We ran r2SCAN on a (111)-oriented BeTa surface (space group Cmcm) and found that its work function is 4.77 eV.
We ran r2SCAN on InTaF6 (space group R-3m) and found that its volume is 16.9 Å³/atom.
We ran r2SCAN+rVV10 on PbGe2O6 (space group P-31m) and found that its density is 7.73 g/cm³, its energy above competing phases is 5 meV/atom and its cohesive energy is 4.76 eV/atom.
We ran HSE06 on SnGeTe2 (space group Pmc21) and found that its computed band gap is 0.54 eV.
When TaTiLi3Si2O10 (space group Cmme) is calculated with PBEsol, the volume is 10.7 Å³/atom.
We ran r2SCAN on ZrSc4N4 (space group C2/m) and found that its density is 4.65 g/cm³, its energy above competing phases is 18 meV/atom, its cohesive energy is 6.48 eV/atom and its states at Fermi level is 0.24 per eV per atom.
When Heusler AlZrCu2 is calculated with r2SCAN, the formation energy is -0.39 eV/atom.
When Al6MgSiP8 (space group Pm) is calculated with r2SCAN, the magnetic moment is 0.00 μB/atom.
We ran r2SCAN on the (110) surface of Sr2PtO4 (space group Pbam) and found that its surface energy is 1.09 J/m2.
When Be2Si2SbAs3 (space group C2) is calculated with r2SCAN, the formation energy is -0.19 eV/atom.
When HgCuTeI (space group Pna21) is calculated with r2SCAN+rVV10, the bulk modulus is 29 GPa.
We ran r2SCAN on Sc2Mn3Al9 (space group Cmcm) (elements: metals) and found that its energy of the cheapest swap of two unlike atoms is 0.96 eV.